Computed values

Q: What does r2SCAN+rVV10 give for the reaction Ru(tmm)(CO)3 → C7H5O3Ru* + H* (by C-H scission; Ru(tmm)(CO)3 = tricarbonyl(trimethylenemethane)ruthenium) at a full inhibitor layer of ethanol (bound by EtOH → C2H5O* + ½ H2; 5.9 per nm²), less one molecule per cell, on Mo (110), bare (A = 1.54 nm² per cell) (remark: the inhibitors move aside, over an unknown barrier; the reference layer relaxed to a lower form)?
A: The Bader partial charge on the reacting C atom in the transition-state structure is -0.56 e and the Bader partial charge on the reacting H atom in the transition-state structure is -0.18 e.

Q: What does r2SCAN+rVV10 give for the reaction Ru(tmm)(CO)3 → C7H5O3Ru* + H* (by C-H scission; Ru(tmm)(CO)3 = tricarbonyl(trimethylenemethane)ruthenium) on bare W(110) (1.13 nm² cell)?
A: The Bader partial charge on the reacting C atom in the transition-state structure is -0.63 e and the Bader partial charge on the reacting H atom in the transition-state structure is -0.18 e.

Q: What does r2SCAN+rVV10 give for the reaction Ru(EtCp)2 → C14H17Ru* + H* (by C-H scission; Ru(EtCp)2 = bis(ethylcyclopentadienyl)ruthenium) at a full inhibitor layer of pivalic acid (bound by tBuCOOH → C5H9O2* + ½ H2; 3.4 per nm²), less one molecule per cell, on bare Cu(111) (1.48 nm² cell) (remark: the inhibitors move aside, over an unknown barrier)?
A: The Bader partial charge on the reacting C atom in the transition-state structure is -0.24 e and the Bader partial charge on the reacting H atom in the transition-state structure is -0.02 e.

Q: What does r2SCAN+rVV10 give for the reaction HfCpCl3 → C5H4Cl3Hf* + H* (by C-H scission; HfCpCl3 = trichloro(cyclopentadienyl)hafnium) on Pt (111), bare (A = 1.07 nm² per cell) (remark: its electronic state is in doubt)?
A: The Bader partial charge on the reacting C atom in the transition-state structure is -0.27 e and the Bader partial charge on the reacting H atom in the transition-state structure is 0.12 e.

Q: What does r2SCAN+rVV10 give for the reaction O-Zr(C5H5)(NMe2)2* → O-Zr(C5H5)(NMeCH2)* + HNMe2 (hydrogen transfer between ligands; following O-H* + ZrCp(NMe2)3 → O-Zr(C5H5)(NMe2)2* + HNMe2; the grafted Zr is bonded to two O of the surface) on hydroxylated m-ZrO2(-111) with 4.5 bridging OH groups per nm² (A = 1.33 nm² per surface cell)?
A: The q_Bader of the reacting C atom at the TS is -0.05 e, the q_Bader of the reacting H atom at the TS is 0.31 e and the q_Bader of the reacting N atom at the TS is -1.16 e.

Q: What does r2SCAN+rVV10 give for the reaction [C6H3N3]H* + RuO4 → [C6H3N3]ORuO2(OH)* at a full inhibitor layer of benzotriazole (bound by benzotriazole + NH2* → C6H4N3* + NH3; 3.4 per nm²) on amorphous Si3N4 surface with 4.3 NH2 nm⁻² and 4.3 NH nm⁻² (A = 1.16 nm² per cell) (remark: one patch of a glass that a learned potential made; the slab has a lower form)?
A: The Bader partial charge on the reacting C atom in the transition-state structure is 0.11 e and the Bader partial charge on the reacting H atom in the transition-state structure is 0.23 e.

Task: estimate the r2SCAN+rVV10 result for the reaction HfCp(NMe2)3 → C11H22HfN3* + H* (by C-H scission; HfCp(NMe2)3 = (cyclopentadienyl)tris(dimethylamido)hafnium) at a full inhibitor layer of pyridine (bound by pyridine → pyridine*; 2.5 per nm²), less one molecule per cell, on Ru (0001), bare (A = 1.57 nm² per cell).
Answer: Bader partial charge on the reacting C atom in the transition-state structure -0.32 e and Bader partial charge on the reacting H atom in the transition-state structure -0.02 e

Q: What does r2SCAN+rVV10 give for the reaction O-InMe2* + O3 → O-InMe(CH2-OOOH)* (oxidant's insertion; following O-H* + InMe3 → O-InMe2* + CH4; the grafted In is bonded to one O and one OH of the surface) on α-cristobalite SiO2(101) terminated by 4.9 non-geminal single silanol groups per nm² (A = 1.63 nm² per surface cell)?
A: The q_Bader of the reacting C atom at the TS is -0.47 e and the q_Bader of the reacting H atom at the TS is 0.38 e.